Computed values

Within HSE06 hybrid DFT, rhombohedral barium bismuthate (10-10) (5.3 Å film) (remark: doubtful: this k-mesh is coarse for a metal) is found to have a vacuum work function of 5.08 eV.

Within PBEsol+SOC, monoclinic CoMnS3 (010) [P2_1/m] (6.5 Å film) (remark: doubtful) is found to have a vacuum work function of 5.30 eV.

tetragonal Ti3Au4 (100) [I4/mmm] (6.7 Å film) was studied in r2SCAN meta-GGA (remark: doubtful), where its vacuum work function equals 4.00 eV.

Within HSE06 hybrid DFT, a slab cut parallel to the (110) plane of MgSc2Ir (about 9 Å thick (on the ordered crystal's own axes), with Co for the outermost Ir) is found to have a vacuum work function of 3.60 eV.

Within AM05, the (110) surface of PtNiCu3 [Imm2] (8.4 Å film) is found to have a vacuum work function of 5.03 eV.

Within r2SCAN meta-GGA, tetragonal Mg2ScZn (100) [I4/mmm] (6.8 Å film) is found to have a vacuum work function of 3.72 eV.

Within optB88-vdW, the (10-10) surface of Sc4Rh2NiGa [R-3m] (6.5 Å film) is found to have a vacuum work function of 3.03 eV.

Within DFT (PBEsol), the (100) surface of KPrTe4 [P4/nbm] (10.2 Å film) is found to have a vacuum work function of 4.30 eV.